compound  symmetry  case  method  remark  result
MgCd2Zn2O5  C2/m, #12  uniaxial strain ∥ [100]: -0.75%  DFT (PBE)  -  strain energy Es 0.325 meV per atom; σ (uniaxial, tension positive) -1.089 GPa
W6Mo  Fmmm, #69  -2% biaxial strain parallel to (010)  GFN1-xTB (tight binding)  -  strain energy Es 22.70 meV per atom; mean biaxial stress (tension positive) -11.12 GPa
Al2Cu  P-3m1, #164  +2% biaxial strain parallel to (0001)  PET-OMat-S (machine-learned potential)  -  strain energy Es 5.794 meV per atom; mean biaxial stress (tension positive) 3.182 GPa
Ba2ZrTiO6  Pmm2, #25  uniaxial strain ∥ [100]: +1.6%  rigid-ion Morse (force field)  doubtful  strain energy Es 2.684 meV per atom; σ (uniaxial, tension positive) 3.782 GPa
LaTiTaO6  Pna21  -0.75% biaxial strain in the (001) plane  DFT (PBE)  -  strain energy Es 1.641 meV per atom; mean biaxial stress (tension positive) -2.457 GPa
ordered HgS0.625Se0.375  P3m1, #156  [0001] axis strained by +1.6%, remaining dimensions unchanged  Stillinger-Weber (force field)  -  strain energy Es 1.974 meV per atom; σ (uniaxial, tension positive) 1.509 GPa
SiO2  Cmcm  -0.5% biaxial strain in the (100) plane  PET-OMAD-S (machine-learned potential)  -  strain energy Es 0.093 meV per atom; mean biaxial stress (tension positive) -0.173 GPa
Ta5NbN6  Cm, #8  uniaxial strain ∥ [100]: +3%  DFT (PBEsol)  -  strain energy Es 13.57 meV per atom; σ (uniaxial, tension positive) 12.72 GPa
Zr3Sc  Pm-3m, #221  +2.25% [110]/[001] shear strain  DFT (PBEsol)  doubtful: it includes the strain energy of another functional's geometry  strain energy Es 1.559 meV per atom
BaSrTiZrO6  F-43m, #216  -2.4% biaxial (001) strain at constant perpendicular cell length  CHGNet 0.3.0 (machine-learned potential)  -  strain energy Es 19.61 meV per atom; mean biaxial stress (tension positive) -10.21 GPa
Ga6P5As  P-4m2, #115  uniaxial strain ∥ [100]: -0.5%  PET-MAD-S 1.6 (machine-learned potential)  -  strain energy Es 0.226 meV per atom; σ (uniaxial, tension positive) -0.666 GPa
Ti8C5  R-3m, #166  -3.6% biaxial (0001) strain at constant perpendicular cell length  GFN1-xTB (tight binding)  -  strain energy Es 50.49 meV per atom; mean biaxial stress (tension positive) -21.44 GPa
RuCo2Cu  Cm, #8  +3% biaxial strain parallel to (100)  SevenNet-0 (machine-learned potential)  -  strain energy Es 17.47 meV per atom; mean biaxial stress (tension positive) 7.438 GPa
BaCdSb2  I4/mmm, #139  -4.5% biaxial (001) strain at constant perpendicular cell length  RPBE  -  strain energy Es 44.08 meV per atom; mean biaxial stress (tension positive) -5.200 GPa
TiHfCN  R3m  +2.4% uniaxial strain along [0001]  MACE-MPA-0 (machine-learned potential)  -  strain energy Es 7.628 meV per atom; σ (uniaxial, tension positive) 9.207 GPa
CuZn4  C2/m, #12  [100] axis strained by +3%, remaining dimensions unchanged  DFT (PBE)  doubtful  strain energy Es 5.521 meV per atom